| Crystal | Space group | System | Functional | Remark | Result |
|---|---|---|---|---|---|
| Bi2Pt2O7 (bismuth platinate) | #227 | Cr(Pt), sublattice concentration 1/8 | MS0 | doubtful: the moment doesn't fit the electron count, so bands are partly filled on this k-mesh | net spin magnetisation per cell 2.219 Bohr magnetons; largest single-site spin moment (m_max) 2.616 Bohr magnetons |
| Ga2Ni9Mo | #123 | v(Mo)^0, 48-site supercell, all Δμ = 0 relative to the elemental phases | r2SCAN | - | E_form 1.57 eV |
| Ti2HfN2 | #71 | - | PBEsol | - | atomic volume 12.1 Å^3/atom |
| perovskite cesium calcium hydride | - | - | PBEsol | - | electron band mass 0.44 m_0 |